Calculated properties

initially adsorbate-free Mo(110) slab with Cl added at an areal density of 1.2 nm⁻², recoil ejection of MoCl from the surface, kick along the outward normal to the group MoCl as a whole with ligands that it shared with its neighbours, which has 10 Mo-Mo and 2 Cl-Mo bonds to the surface and whose Mo lies 1.92 Å below the highest atom, 0.84 nm² cell at 0 K, one trajectory after a recoil of 9.083 eV by r2SCAN molecular dynamics → outward z-displacement of MoCl at time 15.28 fs 0.55 Å, outward z-displacement of MoCl at time 31.53 fs 1.07 Å, outward z-displacement of MoCl at time 46.52 fs 1.51 Å, outward z-displacement of MoCl at time 66.53 fs 2.02 Å, outward z-displacement of MoCl at time 90.99 fs 2.55 Å, outward z-displacement of MoCl at time 116.7 fs 3.01 Å